Simulation summary

With r2SCAN meta-GGA, we obtain for NaCuTiS3 (space group Pnma) a shear modulus of 23 GPa and a Young's modulus of 60 GPa.
Calculations on ZnNi₂O₃(O₂) (space group C2/m, No. 12) with r2SCAN meta-GGA yield a computed band gap of 0.0 eV.
Calculations on MgNi₃Si₂ (space group P6₃/mmc, No. 194) with DFT (PBEsol) yield a bulk modulus of 139 GPa.
With r2SCAN meta-GGA, we obtain for the (100) surface of Li3CaGa2 (space group C2/m) a surface energy of 0.5 J/m².
Calculations on MnPd₅ (space group Cmmm, No. 65) with r2SCAN meta-GGA yield a shear modulus of 62 GPa and a Young's modulus of 166 GPa.
With HSE06 hybrid DFT, we obtain for Mg₄CdSe₅ (space group R3m, No. 160) a volume of 27 Å³ per atom.
Calculations on CoNi (space group R-3m, No. 166) with r2SCAN meta-GGA yield a shear modulus of 100 GPa and a Young's modulus of 261 GPa. Experiment gives CoNi (fcc, Fm-3m) a shear modulus of 69.6 GPa and a Young's modulus of 183.4 GPa (tensile test).
Calculations on Mn₃Al₂Ge (space group Cmmm, No. 65) with r2SCAN meta-GGA yield a volume of 14 Å³ per atom.
With r2SCAN meta-GGA, we obtain for a (113)-oriented Zr₅Rh surface (space group Cmcm, No. 63) a surface energy of 1.8 J/m².
Calculations on Ti₃AlC₄ (space group Pm-3m, No. 221) with r2SCAN meta-GGA yield a shear modulus of 155 GPa and a Young's modulus of 385 GPa.
With DFT (PBEsol), we obtain for Pr2Mn3CoGe4 (space group P-4m2) a volume of 17 Å³ per atom.
Calculations on a (151)-oriented ZrInSn surface (space group Cmcm, No. 63) with r2SCAN meta-GGA yield a surface energy of 1.1 J/m².